First-principles data

## Hf5N4S4 (P2/m)
HSE06 results
computed band gap: 1.46 eV

## orthorhombic Ge1 H2 P2 (Fdd2)
HSE06 results
computed band gap: 2.28 eV

## BaReO3Cl3 (R3)
r²SCAN+rVV10 results
computed band gap: 2.86 eV

## monoclinic H2 O12 S3 Sr2 (C2/c)
r²SCAN+rVV10 results
computed band gap: 6.53 eV

## AuIrS2 (R-3m)
HSE06 results
computed band gap: 2.07 eV

## CaMg3Te4 (Pmn21)
HSEsol results
computed band gap: 3.19 eV

## trigonal Ge2 Sb2 Te5 (P3m1)
r²SCAN+rVV10 results
computed band gap: 0.09 eV
measured: Ge2 Sb2 Te5 (amorphous): optical gap = 0.7 eV (Tauc gap, r = 2, approximate, Tauc plot)

## K4HgAs2 (R-3m)
HSE06 results
computed band gap: 1.42 eV